Computed values

crystal	symmetry	system	theory	result
AgGeSiP3	Cm	interstitial F	the study of a defect (r²SCAN, against HSE06's band edges)	defect formation energy E_f (E_F at midgap, most favorable chemical potentials) 1.46 eV; formation energy of the interstitial with the Fermi level at midgap, referenced to the pure element -2.68 eV
C5H7ON3S·3H2O	P-1	gallium atom occupying a carbon lattice site (Ga_C)	the study of a defect (r²SCAN+rVV10, against HSE06's band edges)	defect formation energy E_f (E_F at midgap, most favorable chemical potentials) 2.65 eV